Simulation summary

crystal; symmetry; case; method; remark; result
tungsten trioxide; P2_1/c; Fe substitutional on W (FeW); DD-RSH-CAM; this charge state isn't settled; "distance from the Fe atom to its nearest neighbour, O (charge -3) 1.90 Å; displacement of the Fe atom from the lattice site (charge -3) 0.08 Å; distance from the Fe atom to its nearest neighbour, O (charge -5) 1.86 Å; displacement of the Fe atom from the lattice site (charge -5) 0.12 Å"
indium gallium zinc oxide; R3m; Fe substitutional on Zn (FeZn); HSE06 hybrid DFT; this charge state isn't settled; "distance from the Fe atom to its nearest neighbour, O (charge +1) 1.91 Å; displacement of the Fe atom from the lattice site (charge +1) 0.05 Å; distance from the Fe atom to its nearest neighbour, O (charge 0) 2.00 Å; displacement of the Fe atom from the lattice site (charge 0) 0.11 Å"
baddeleyite (zirconia); -; Fe at an interstitial site (Fe_i); HSE06 hybrid DFT; -; "distance from the Fe atom to its nearest neighbour, O (charge +4) 1.77 Å; distance from the Fe atom to its nearest neighbour, O (charge +3) 1.81 Å; distance from the Fe atom to its nearest neighbour, O (charge +2) 1.94 Å; distance from the Fe atom to its nearest neighbour, O (charge +1) 1.99 Å; distance from the Fe atom to its nearest neighbour, O (charge 0) 1.96 Å; distance from the Fe atom to its nearest neighbour, O (charge -1) 1.94 Å"
rutile SnO2; P42/mnm; Fe on Sn's site; HSE06 hybrid DFT; this charge state isn't settled; "distance from the Fe atom to its nearest neighbour, O (charge +2) 1.81 Å; displacement of the Fe atom from the lattice site (charge +2) 0.15 Å; distance from the Fe atom to its nearest neighbour, O (charge +1) 1.89 Å; displacement of the Fe atom from the lattice site (charge +1) 0.00 Å; distance from the Fe atom to its nearest neighbour, O (charge 0) 1.88 Å; displacement of the Fe atom from the lattice site (charge 0) 0.00 Å"